{"compound": "zinc-blende GeSi", "space_group": "F-43m", "system": "sulfur substitutional on germanium, at the chemical-potential limit giving the lowest formation energy, Δμ(S) = -1.14 eV, Δμ(Ge) = 0 eV (elemental references)", "method": "r2SCAN with HSE06 band edges", "remark": "not checked against measurements", "formation energy with Fermi level at valence band top (charge +2) [eV]": 1.89, "formation energy with Fermi level at valence band top (charge +1) [eV]": 2.21, "formation energy with Fermi level at valence band top (charge 0) [eV]": 2.95, "formation energy with Fermi level in mid gap [eV]": 2.76}
{"compound": "monoclinic HfO2", "system": "hydrogen substitutional on oxygen, threefold-coordinated O site, -1 charge state, off-center H, free-carrier scattering neglected, defect concentration 1×10²⁰ cm⁻³, directionally averaged", "method": "PBEsol (partly with r2SCAN force constants) + T-matrix and Boltzmann transport", "remark": "the same calculation in r2SCAN missed its lab check on dopants that give free carriers; the defect's scattering is probably a little low; the change in the bonds probably reaches beyond the atoms calculated; the host's anharmonic force constants fit less well than usual; rough, as an atom is too loosely held to be harmonic", "lattice thermal conductivity at 300 K (with only the defect's force-constant change) [W/(m K)]": 10.0}
{"compound": "an O vacancy with added H near the interface of amorphous Al2O3 on amorphous InGaZnO4", "system": "1.6 Å into the amorphous InGaZnO4 from interface 2", "method": "HISS", "remark": "one site in one model; the glass itself may hold the carrier; the passivant doesn't stay bonded at the defect; includes a wider rearrangement of the stack; an unsure charge correction; its depth differs with its charge; the same calculation in HSE06 missed its lab check", "transition level above valence band of amorphous InGaZnO4 (+3/+1) [eV]": 3.22}
{"compound": "bare amorphous InGaZnO4", "system": "W atom (bonded to 6 F, and to O of the surface) of intact adsorbed WF6, coverage 0.86 per nm²", "method": "PBEsol ΔSCF on r2SCAN+rVV10 geometries", "remark": "its lab check passed, but had no case like this; one small patch, and a learned potential made the glass; partly dissociated, with a bond stretched by over 18%; its calibration, in a metal, may not carry over; a bond of the surface opens; less sure, as electrons probably drifted into a level that the hole pulls down; functionals disagree widely; less sure for a transition metal in a compound", "core-level W 4f7/2 binding energy (from the vacuum level of the adsorbate-free surface, calibrated to one measured line) [eV]": 42.70}
{"compound": "the reaction SiI* + H* → HI* + Si* on Si-terminated tetragonal MoSi2(112) precovered with 7.3 Si per nm²", "system": "1.24 nm² cell", "method": "optB88-vdW//rev-vdW-DF2", "remark": "the same calculation in rev-vdW-DF2 missed its lab check on clean surfaces' barriers; the surface itself rearranges; the layer rearranges into a lower form than its reference; an adsorbed state may be short-lived; the search may have missed a lower arrangement of the layer; only an estimate, as no saddle converged", "activation barrier from the separately adsorbed reactants [eV]": 2.53}
{"compound": "beta-Ga2O3", "system": "sulfur substitutional on oxygen, O_3c site (2 oct. Ga nearest neighbors), charge-neutral", "method": "DFT (r2SCAN)", "displacement of S from the lattice site [Å]": 0.42}
{"compound": "N substituting for O at the 180° domain wall on (010) in ferroelectric orthorhombic (Pca2_1) ZrO2", "system": "4-coordinate O site, defect at (0.25, 0.25, 0.25) of the nonpolar prototype cell, charge state -1, one per 54 Å² of a Pbca-type wall that reverses the tetragonal pattern, keeps polar-layer registry and moves with O crossing the cation plane", "method": "PBEsol on r2SCAN+rVV10 geometries", "remark": "not checked against measurements", "barrier for the same area of wall without the defect [eV]": 0.650}
{"compound": "bulk HfF4", "space_group": "C2/c", "system": "etch reaction HfF4(s) + 3 CF3COOH(g) → HfF(CF3COO)3(g) + 3 HF(g)", "method": "r2SCAN+rVV10", "overall reaction energy per atom removed [eV]": 3.17}
{"compound": "gaseous N2H4", "method": "PBE0-D3(BJ)", "N-H distance [Å]": 1.01, "N-N distance [Å]": 1.42}
{"compound": "SrNiSn3", "space_group": "I4mm", "system": "r2SCAN structure", "method": "DFT (PBEsol)", "mean Fermi velocity [×10⁵ m/s]": 7.04}
{"compound": "tetragonal (P42/nmc) ZrO2 with Ce on 6.25% of the cation sites", "system": "clamped to the polar phase's (111) plane at -3% biaxial strain, in its own lowest orientation, one quasi-random Zr30Ce2O64 cell", "method": "DFT (PBEsol)", "remark": "the same calculation in r2SCAN+rVV10 missed its lab check; the tetragonal cell is distorted, and is tetragonal only on average", "mean static permittivity (at fixed strain)": 28.8, "static permittivity normal to the film (at fixed strain, with its fourfold axis at about 55° to the film's normal)": 25.3, "lowest principal static permittivity (at fixed strain)": 17.7, "middle principal static permittivity (at fixed strain)": 29.2, "highest principal static permittivity (at fixed strain)": 39.6}
{"compound": "anatase-phase TiO2 in which 1 Zn and 2 Sb replace Ti atoms in a cell of 8 formula units", "system": "lowest-energy config. found, stress σ = 0", "method": "DFT (PBEsol)", "remark": "the same calculation in r2SCAN+rVV10 missed its lab check; these methods wrongly put other TiO2 phases below rutile", "energy relative to the rutile phase [meV per formula unit]": 42.3}
{"compound": "bare Ir(111)", "system": "Cl atom (in Cl2Si; bonded to Si, and to Ir of the surface) of reacted SiH2Cl2 (split into Cl2Si (on Ir) and 2 × H (on Ir)), coverage 0.98 per nm²", "method": "r2SCAN on r2SCAN+rVV10 geometries", "remark": "other products may be lower", "Bader charge of Cl (ground state) [e]": -0.66, "Bader charge of Cl (with the core hole, counting its charge) [e]": -0.07, "adsorbate's gain of Bader electrons with the core hole (which overstates the charge transfer)": 0.70}
{"compound": "the reaction CH3OH* → CH2OH* + H* on Ru(10-15) precovered with 1.8 PhEt per nm²", "system": "1.69 nm² cell, PhEt: ethylbenzene", "method": "r2SCAN+rVV10//rev-vdW-DF2", "remark": "the same calculation in rev-vdW-DF2 missed its lab check on clean surfaces' barriers; the clean surface's cell may differ in width", "energy of the transition state less that on the clean surface, both relative to the gas [eV]": 0.50}
{"compound": "amorphous Ti37Al27C36 with one added Li atom", "system": "relaxed from the largest voids, site-averaged", "method": "DFT (r2SCAN)", "remark": "a learned potential made the glass", "magnetic moment of Li (at the easiest hop's saddle) [μB]": 0.0, "distance from Li to its nearest atom (at the easiest hop's saddle) [Å]": 2.14}
{"compound": "heavily tin-doped 3C-SiC (F-43m, doping concentration 1.8×10²¹ cm⁻³, 3.7% Si-site substitution)", "system": "without spin-orbit coupling, periodic arrangement of neutral dopant atoms, undoped bulk r2SCAN cell dimensions", "method": "DFT (r2SCAN)", "remark": "the same calculation in HSE06 missed its lab check", "calculated change in the band gap on doping (between the host-like band edges) [eV]": -0.044}